MgSiO$_3$ post-perovskite (Cmcm, #63), (001) biaxial strain, ε = -1%; hybrid DFT (HSE06); longest Si–X distance (X = first-shell neighbor) 1.791 angstrom; (001) out-of-plane strain 0.396 %
ordered Sn$_{1.5}$Si$_{2.5}$GeC$_3$ (P3m1, #156), +1.6% biaxial strain parallel to (0001), zero out-of-plane strain; r2SCAN+rVV10 (remark: doubtful: a label or description may not fit the structure that was computed); longest Si–X distance (X = first-shell neighbor) 2.026 angstrom
Ge$_2$Si$_2$C (Imm2, #44), (100) biaxial strain, ε = -1.2%; DFT (r2SCAN); longest Si–X distance (X = first-shell neighbor) 2.328 angstrom; (100) out-of-plane strain 0.777 %
GeCl$_3$F$_3$Si (C2/m, #12), pressure: 1 GPa; HSE06+D3; longest Si–X distance (X = first-shell neighbor) 2.006 angstrom; relative change in volume ΔV/V$_0$ -11.12 %
Zr$_2$TiPt$_4$Si$_4$ (Immm, #71), under uniaxial strain of -1.2% in the [010] direction; DFT (r2SCAN); longest Si–X distance (X = first-shell neighbor) 3.008 angstrom; avg. transverse strain ε$_T$ 0.355 %
Hf$_3$Si$_3$N$_8$ (C2, #5), (001) biaxial strain, ε = -0.5%; DFT (r2SCAN); longest Si–X distance (X = first-shell neighbor) 1.853 angstrom
V$_2$CrSi$_6$ (C222, #21); DFT (r2SCAN); longest Si–X distance (X = first-shell neighbor) 2.639 angstrom
Ti$_3$Ni$_4$Ge$_2$Si$_2$ (Immm, #71), (001) biaxial strain, ε = +2%; DFT (r2SCAN); longest Si–X distance (X = first-shell neighbor) 2.324 angstrom; (001) out-of-plane strain -1.077 %
SnGeCSi$_5$ (P222, #16), under uniaxial strain of +1.5% in the [001] direction; DFT (r2SCAN); longest Si–X distance (X = first-shell neighbor) 2.366 angstrom; avg. transverse strain ε$_T$ -0.411 %
ordered Ge$_{0.4}$Si$_{0.6}$ (Imma, #74), (010) biaxial strain, ε = -1%; DFT (r2SCAN); longest Si–X distance (X = first-shell neighbor) 2.394 angstrom; (010) out-of-plane strain 0.465 %
LaRu2Si (Cmcm), at 8 GPa; DFT (r2SCAN); longest Si–X distance (X = first-shell neighbor) 2.433 angstrom; relative change in volume ΔV/V$_0$ -4.983 %
ordered Co$_3$Si$_{0.5}$Ge$_{1.5}$ (Cm, #8), under uniaxial strain of -2.4% in the [001] direction; DFT (r2SCAN); longest Si–X distance (X = first-shell neighbor) 2.475 angstrom; avg. transverse strain ε$_T$ 0.755 %
SiO2 (P21/c), -3% biaxial strain in the (001) plane; DFT (PBEsol); longest Si–X distance (X = first-shell neighbor) 1.627 angstrom; (001) out-of-plane strain 0.746 %
Ag$_2$SiS$_3$ (P2$_1$/c, #14), under uniaxial strain of +2% in the [010] direction; DFT (r2SCAN); longest Si–X distance (X = first-shell neighbor) 2.182 angstrom; avg. transverse strain ε$_T$ -0.766 %
ZrTi2NiSi4 (Pm), -2.4% biaxial strain in the (001) plane; DFT (PBEsol); longest Si–X distance (X = first-shell neighbor) 2.740 angstrom; (001) out-of-plane strain 4.608 %
Ge$_6$Si$_5$C$_3$ (Cm, #8), under uniaxial strain of +1% in the [001] direction; DFT (r2SCAN); longest Si–X distance (X = first-shell neighbor) 2.356 angstrom; avg. transverse strain ε$_T$ -0.262 %